{"formula": "CdZnS2", "sg": "R3m", "case": "Au substituting for Zn, 1 in 7", "xc": "PBEsol", "remark": "doubtful: the moment doesn't fit the electron count, so bands are partly filled on this k-mesh", "computed widest gap near the Fermi level [eV]": 0.984, "computed gap between filled and empty levels [eV]": 0.000}
{"formula": "Ta2O5 (tantalum pentoxide)", "sg": "Pmmn", "case": "(0 1 0) facet, 13.0 Å slab", "xc": "r2SCAN", "mean distance to the nearest neighbour [Å]": 1.921, "distance between the film's outermost nuclei [Å]": 11.02, "shortest distance between two atoms [Å]": 1.881}
{"formula": "LaSc3", "sg": "Pm-3m", "xc": "MACE-MPA-0 (machine-learned potential)", "shear modulus (Hill average) [GPa]": 28.12, "Young's modulus (Hill average) [GPa]": 70.36, "energy of mixing from La and Sc in the Fm-3m structure [meV/atom]": 40.18, "Poisson's ratio (Hill average)": 0.251}
{"formula": "ordered Hf0.5Zr0.5O2", "sg": "P21", "case": "(0 0 1) facet, 15.9 Å slab", "xc": "PBEsol", "ionization energy [eV]": 4.18}
{"formula": "BaSrTiSnO6", "sg": "Pmm2", "xc": "LDA", "mean distance from Sr to its 12 nearest neighbours [Å]": 2.803}
{"formula": "YSc2N3", "sg": "P-3m1", "case": "(10-10) facet, 11.2 Å slab", "xc": "LDA", "work function [eV]": 3.85}
{"formula": "SnGeTe2", "sg": "Cm", "case": "(010) surface, 4.3 Å film", "xc": "PBEsol", "mean distance to the nearest neighbour [Å]": 2.805, "distance between the film's outermost nuclei [Å]": 2.254, "shortest distance between two atoms [Å]": 2.757}
{"formula": "RuCuAl4", "sg": "R-3m", "xc": "LDA", "density of states within about 0.4 eV of the Fermi level [states/eV per atom]": 0.388}
{"formula": "ordered Sn0.5Si0.5O2", "sg": "Cmmm", "case": "(0 1 0) facet, 6.4 Å slab", "xc": "HSE06@PBE", "electron affinity [eV]": 5.52}
{"formula": "In3Ga2P3As2", "sg": "Cm", "xc": "PET-OMat-S (machine-learned potential)", "formation energy [eV per atom]": -0.27}
{"formula": "ScTaAl2", "sg": "Pmn21", "case": "(1 0 0) facet, 5.7 Å slab", "xc": "PBEsol", "work function [eV]": 3.52}
{"formula": "ordered Ba0.1Sr0.1Ca0.8", "sg": "P4/m", "xc": "PBEsol", "volume [Å³ per atom]": 43.3}
{"formula": "PbSiGe2", "sg": "R3m", "case": "neutral lead monovacancy (V_{Pb}), 28-atom cell, μ_i = μ_i(pure element)", "xc": "PET-MAD-S 1.6 (machine-learned potential)", "formation energy [eV]": 1.01}
{"formula": "ThCr2Si2-type BaZn2P2", "case": "substitutional selenium on the phosphorus site (Se_{P}), substitution level 1/10", "xc": "PBEsol", "substitution energy [eV]": -0.36}
{"formula": "CoNiZrTiO6", "sg": "R3", "xc": "CHGNet 0.3.0 (machine-learned potential)", "elastic constant C44 [GPa]": 35.31, "highest zone-centre vibration of the computed cell [cm⁻¹]": 572.4, "energy of mixing from CoNiTi2O6 and CoNiZr2O6 in the R3 structure [meV/atom]": 2.564, "Poisson's ratio (Hill average)": 0.349, "longitudinal speed of sound in a polycrystal [km/s]": 5.675, "transverse speed of sound in a polycrystal [km/s]": 2.733}
{"formula": "4H-tin disulfide", "case": "substitutional chlorine on the sulfur site (Cl_{S}) (site 2 of 2), substitution level 1/16", "xc": "PBE+D3(BJ)", "lattice constant a [Å]": 3.686, "lattice constant c [Å]": 11.63, "mean distance from the doped site to its 3 nearest neighbours [Å]": 2.753, "change in volume per atom [%]": 0.957}